Crystal & Space group & Functional & Result \\
\hline
F6MgTi & Fm-3m, cubic & DD-r2SCANH & computed lowest direct band-gap energy E_dir 10.65 eV \\
MgSc2Se4 & R-3m & rVV10 & formation enthalpy -1.35 eV per atom \\
BiCl6HgRb & P312, trigonal & DFT-r2SCAN & formation enthalpy -1.30 eV per atom \\
Ag3CaMgSc & I4/mmm, tetragonal & DFT-r2SCAN & density of states within about 0.4 eV of the Fermi energy 0.544 states/eV per atom; highest Gamma-point phonon wavenumber of the calculated cell 220.3 cm-1; mixing energy relative to Ca2ScAg3 and Mg2ScAg3 in the P4/mmm structure 13.57 meV atom⁻¹ \\
As4Cu2SiSn & I-42m, tetragonal & HISS & volume 21.8 Å^3/atom \\
Ag3BiMg2O6 & C2/m, monoclinic & DFT-HSE06 & volume 13.6 Å^3/atom \\
RbAuF6 & R-3 & DFT-PBEsol & C13 5.89 GPa; C33 31.70 GPa; C44 4.57 GPa; ν_VRH 0.277; vL (polycrystal) 2.063 km s⁻¹; vt (polycrystal) 1.147 km s⁻¹ \\
AsCaCuN & P4/nmm, tetragonal & DFT (LDA) & volume 14.9 Å^3/atom \\